Computed values

crystal  theory  remark  rate per path of hopping in the easiest direction (25 °C) [s⁻¹]  rate per path of hopping in the easiest direction (100 °C) [s⁻¹]  rate per path of hopping in the easiest direction (250 °C) [s⁻¹]
one Ru adatom on 0.25 ML I/Cu(111)  transition-state theory on r²SCAN+rVV10  not checked against measurements; the adatom is metastable, as it's lower once it enters or rearranges the surface; functionals disagree on its spin; the added element's arrangement is assumed  7.1e+09  2.5e+10  1e+11